Calculated properties

the reaction MoHCp(CO)3* + H* → MoH(CO)3* + CpH* on Mo(110) precovered with 11.4 H per nm², 1.75 nm² cell; optB88-vdW//rev-vdW-DF2 (remark: the same calculation in rev-vdW-DF2 missed its lab check on clean surfaces' barriers; it may split as it lands; the barrier may be far too high, as the path may not begin at the reactant's lowest pose; the path's real top is probably higher; only an estimate, as no saddle converged); activation barrier from the separately adsorbed reactants: 3.94 eV
amorphous mixed oxide of indium, gallium and zinc in the atomic proportions 1:1:4, Zn atom (bonded to 3 O; to 4 O without the defect; 3.82 Å from the defect) at interstitial H (charge -1; as a hydroxyl; nearest metals Zn at 2.5 Å, Zn at 2.5 Å, In at 2.7 Å, Zn at 2.7 Å and Zn at 2.8 Å); r2SCAN (remark: such values missed their lab check; a learned potential made the glass; metals trap two of the electrons, and in HSE06 such forms are almost never as stable as charge +1; includes a lasting rearrangement of the glass); quadrupole coupling C_Q of ⁶⁷Zn: 49.8 MHz; field-gradient asymmetry η: 0.15
gas-phase dissociative electron attachment e⁻ + GaMe2(iPr-amd) → GaMe(iPr-amd) + CH3⁻, iPr-amd: N,N'-diisopropylacetamidinato; ωB97M-V//ωB97X-D3(BJ) (remark: not checked against measurements); thermochemical threshold energy at 0 K: 3.31 eV
Ge–O bond cleavage in Ge(OH)3-OSiH3 (a cluster model of SiGe oxide) by aqueous OH⁻, A-type (associative) path, +1 explicit H2O, 1 M etchant; ωB97M-V/C-PCM//B3LYP-D4 (remark: this method missed its lab check; with so few waters the barrier may be far off); Gibbs energy barrier at 25 °C (largest rise from the reactants or any minimum reached first): 24.7 kJ/mol; log10 of the Eyring rate per bond in s⁻¹ (25 °C, 1 mol/L of etchant): 8.5
Sn (I41/amd), white-tin-type structure, in tension along [110], other stresses relaxed; r2SCAN; strain energy (at 15% tensile strain): 92.6 meV/atom
GaSb-I, Cu substituting for Ga, spin magnetic moments of 1 and 0 μB in charge states -1 and -2, respectively; DD-r2SCAN (remark: depends on the cell's size; such values missed their lab check); emission width at 0 K (electron capture at charge -1): 0.05 eV; emission width at 0 K (hole capture at charge -2): 0.05 eV
Q³ α-cristobalite SiO2(101) surface (4.9 SiOH nm⁻²), band of the twist of CH2 bonded to two C (mixed with the bend of CH bonded to two C and Ir; wag of CH2 bonded to two C; 5 modes per cell) at the reacting site after the step O-H* + Ir(EtCp)(cod) → O-Ir(cod)* + EtCpH (cod = 1,5-cyclooctadiene), 1.6 nm² surface cell; rev-vdW-DF2 (remark: not checked against measurements; the product may have lower forms); infrared intensity (per cell, field normal to the surface): 8.2 km/mol
bare bixbyite Y2O3(111), reaction Y(CF3COO)* + CF3COOH(g) → Y(CF3COO)2* + H* (on O) at a top Y atom (originally bonded to 5 O), 1.94 nm² cell; rev-vdW-DF2//r2SCAN+rVV10 (remark: not checked against measurements; a state may be metastable); reaction energy of the ligand's uptake: -1.75 eV
3-atom Sb cluster on the bare GaAs(110) surface, best structure from the search, no reaction with the substrate; rev-vdW-DF2 (remark: the same calculation in r2SCAN+rVV10 missed its lab check); binding energy per atom against isolated adatoms (positive if bound): 0.52 eV; energy to detach one atom as an isolated adatom: 0.77 eV; binding energy per atom against free atoms (positive if bound): 2.62 eV
gas-phase reaction Rh(Me-amd)(C2H4)2 → Rh(C2H4)2 + Me-amd, Me-amd: N,N'-dimethylacetamidinato; a collision-limit estimate on CCSD(T)//PBE0-D3(BJ) (remark: not checked against measurements; the program warned about an electronic state); log10 of an upper bound on the high-pressure rate constant in s⁻¹ (200 °C): -18.0; log10 of an upper bound on the high-pressure rate constant in s⁻¹ (300 °C): -11.3; log10 of an upper bound on the high-pressure rate constant in s⁻¹ (400 °C): -6.7
amorphous mixed oxide of indium, gallium and zinc in the atomic proportions 1:1:2, O atom (bonded to 1 Ga and 2 Zn; to 1 Ga and 3 Zn without the defect; 2.98 Å from the defect) at interstitial H (charge +1; as a hydroxyl; nearest metals Zn at 2.4 Å, Zn at 2.6 Å, Zn at 2.8 Å, Ga at 2.9 Å and In at 3.0 Å); HSE06 on r2SCAN geometries (remark: such values missed their lab check; a learned potential made the glass; includes a lasting rearrangement of the glass); quadrupole coupling C_Q of ¹⁷O: 5.60 MHz
the reaction Ir(CH2CHCH2)3* + H* → Ir(CH2CHCH2)2* + CH3CHCH2* on Ir(100); RPBE//rev-vdW-DF2 (remark: this method puts whole depositions too far uphill); reaction energy (each species adsorbed separately): -2.82 eV
bare zinc-blende ZnS(110), surface Zn atom (bonded to 3 S, and to O of the adsorbate; 0.3 Å below the adsorbate-free surface's top heavy atom) beside intact adsorbed EtOH, θ = 0.82 nm⁻²; HSE06 ΔSCF on r2SCAN+rVV10 geometries (remark: its lab check passed, but had no case like this); core-level Zn 2p3/2 binding-energy shift (relative to the substrate's own line): -0.20 eV
YAl3N4 (Cm), Rh on Y's site, an ordered alloy; r2SCAN; distance from the Rh atom to its nearest neighbour, N (charge -1): 2.11 Å; displacement of the Rh atom from the lattice site (charge -1): 0.18 Å; distance from the Rh atom to its nearest neighbour, N (charge -3): 2.08 Å; displacement of the Rh atom from the lattice site (charge -3): 0.66 Å
encounter complex in the gas-phase protolytic reaction of Sn(CH3O)3(CH3) with CH3OH yielding Sn(CH3O)4 and CH4, singlet state; ωB97X-D3(BJ); Sn-C distance (bond that the reaction breaks): 2.10 Å; Sn-C Mayer bond order (bond that the reaction breaks): 1.12; H-O distance (bond that the reaction breaks): 0.97 Å; H-O Mayer bond order (bond that the reaction breaks): 0.92; Sn-O distance (bond that the reaction forms): 2.47 Å; Sn-O Mayer bond order (bond that the reaction forms): 0.29
(10-10) surface of LaCl3, ligand transfer Cl* + HI → I* + HCl, which hands I to a top La atom (originally bonded to 8 Cl), 1.96 nm² supercell; ωB97M-V//r2SCAN+rVV10 (remark: not checked against measurements); adsorption energy before reaction (negative if bound): -0.49 eV; reaction energy (from the separated reactants to the separated products): 0.14 eV; reaction energy (from the separated reactants to the adsorbed products, before desorption): -0.25 eV; desorption energy of the gaseous product: 0.39 eV; reaction energy (from the separated reactants to the separated products, in the surface's lowest form found): -0.06 eV